wurtzite ZnO in P63mc, Ag on Zn's site next to F on O's site, charge 0 / DFT-r2SCAN / mean Bader charge on 2 Zn atoms at 3.9 Å from the defect centre 1.27 e / net Bader charge of one oxygen atom located 4.0 Å from the centre of the defect -1.27 e / net Bader charge of one oxygen atom located 4.1 Å from the centre of the defect -1.27 e / mean Bader charge on 2 Zn atoms at 4.2 Å from the defect centre 1.27 e